Computed values

## KSc2BiO6 (R3), at 8 GPa
r2SCAN+D3(BJ) results
lowest optical phonon at the zone centre (negative if imaginary): 141.7 cm⁻¹
mean electronic relative permittivity: 4.590
long-wavelength refractive index (mean over directions): 2.142

## LuGaAl2O6 (R3m)
MACE-MPA-0+D3(BJ) (machine-learned potential) results
volume: 11 Å³ per atom